Simulation summary

Formula, Space group, Functional, Result
NaCuHfTe₂S, "Cmcm, No. 63", r²SCAN, Bader volume averaged over Na sites 10.6 Å3; Bader volume averaged over Cu sites 13.6 Å3; Bader volume averaged over Hf sites 14.0 Å3; Bader volume averaged over Te sites 40.3 Å3; Bader volume averaged over S sites 26.6 Å3
Cs3BaNi2F9, P-3m1, r²SCAN+U, energy above the convex hull 48 meV per atom; crystallographic density D_x 5.22 g cm⁻³
Ba₂YFeO₆, "Fm-3m, No. 225", r²SCAN+U, ΔE to next VB (same spin) 0.00 eV
V₂WPt₈, "C2/m, No. 12", r²SCAN, G 112 GPa; modulus of elasticity 294 GPa; Poisson's ratio 0.31; crystallographic density D_x 18.7 g cm⁻³; incompressibility K 260 GPa; Ranganathan–Ostoja-Starzewski anisotropy index 0.45
BiSnBS4, P21, r²SCAN+rVV10 shifted to the HSE06 gap, "refractive index n for 589 nm light polarised almost normal to the a–b plane 2.99; refractive index for 589 nm light polarised at an angle of 10° to the a-axis 3.09; n (E ∥ b, λ = 589 nm) 3.39"
Ba3CeFe2O8, P-3m1, r²SCAN+U shifted to the HSE06 gap, refractive index at 589 nm (E ⊥ c) 1.99; refractive index n in the crystallographic c direction at λ = 589 nm 2.14
Au2Sb3Xe2F19, P-1, r²SCAN+rVV10, electron effective mass m_n* (density of states) 16 m_e; conduction-band effective DOS at room temperature 1.5e+21 cm^-3; energy offset of the second conduction band from the first 2.15 eV; effective mass (holes) 6.7 m_e; hole DOS effective mass 10 m_e; N_V (300 K) 8.1e+20 cm^-3
YNi₉Zn₂, "R-3m, No. 166", r²SCAN, computed band gap 0.00 eV
perovskite EuFeO₃, -, r²SCAN+U, "m_h* (∥ a) 1.8 m_e; effective mass of holes in the b direction 1.9 m_e; m*_h,∥c 2.4 m_e"
Ba₃PbI₂, "C2/c, No. 15", r²SCAN+rVV10, computed band gap in the presence of spin-orbit coupling 0.00 eV
SrFeGe₂, "P2₁/m, No. 11", r²SCAN, ΔE_f -0.32 eV atom⁻¹
LaRhGeN, "P4/nmm, No. 129", r²SCAN, G 62.6 GPa; modulus of elasticity 164 GPa; Poisson's ratio 0.31; crystallographic density D_x 7.88 g cm⁻³; incompressibility K 141 GPa; Ranganathan–Ostoja-Starzewski anisotropy index 0.23